Simulation summary

When hexagonal Lu6IrTeSe (space group No. 190) is calculated with GGA-PBEsol, the density of states within about 0.4 eV of the Fermi level is 0.853 states/eV per atom.
We ran r²SCAN on β-mercury(II) sulfide (uniaxial ε_[110] = +3.6%, ε_⊥ = 0) and found that its reflectance at 589 nm is 26.90 %, its refractive index at 589 nm is 2.957, its extinction coefficient at 589 nm is 0.724, its refractive index at 193 nm is 1.781 and its extinction coefficient at 193 nm is 1.352. In the lab, unstrained HgS (F-43m) shows a refractive index of 3.37 (at 589 nm, 4-coordinate polymorph).